1. ordered Mo0.25W0.75S2, 2D sheet: PET-OMat-S+D3(BJ) (machine-learned potential) (remark: doubtful: the cell and its end members may not have kept one structure) energy of mixing from MoS2 and WS2 as such sheets -0.531 meV/atom
2. ordered Mo0.5W0.5S2, 2D sheet: PET-OMAD-S+D3(BJ) (machine-learned potential) (remark: doubtful: the cell and its end members may not have kept one structure) energy of mixing from MoS2 and WS2 as such sheets -3.648 meV/atom